When the reaction Si-O + NH3 → Si-NH2 + H-O of one molecule with one Si-O bond in amorphous SiO2 (at one 1.61 Å bond picked as typical, with the attacked Si bonded to 4 O, and the leaving O to 2 Si at an angle of 158° to the bond) is calculated with rev-vdW-DF2 on r2SCAN+rVV10 geometries (remark: barely checked against measurements; a learned potential made the glass; probably about 0.2 eV too low, to judge by coupled cluster on molecules), the energy of the transition state with respect to the separated reactants (free molecule and glass) is 1.61 eV.